Simulation summary

wurtzite GaN, antisite N on the Ga sublattice (N_{Ga}), Q = +3, S = 1/2, point group ~Cs
functional: r2SCAN on HSE06 geometries
net spin on all the Ga atoms: -0.01 electrons
net spin on all the N atoms: 1.01 electrons

β-Ga2O3 (C2/m), interstitial Ga, charge +2, spin 1/2, about Cs symmetry
functional: PBEsol on HSE06 geometries
remark: this charge is never the stable one
net spin on all the Ga atoms: 0.46 electrons
net spin on all the O atoms: 0.54 electrons

monoclinic InGaZnO4 (#10), interstitial O (O_{i}), Ga/Zn row ordering, q = +1, S = 1/2, near-Cs symmetry
functional: DD-PBE0 on HSE06 geometries
remark: the state is in doubt
net spin on all the Ga atoms: 0.00 electrons
net spin on all the In atoms: 0.01 electrons
net spin on all the O atoms: 0.99 electrons
net spin on all the Zn atoms: 0.00 electrons

B4 ZnO, Ga–vacancy defect pair (Ga_{Zn}–V_{Zn}), net charge +1, S = 1 spin state, roughly Cs-symmetric
functional: DD-PBE0 on HSE06 geometries
net spin on all the Ga atoms: 0.00 electrons
net spin on all the O atoms: 1.96 electrons
net spin on all the Zn atoms: 0.04 electrons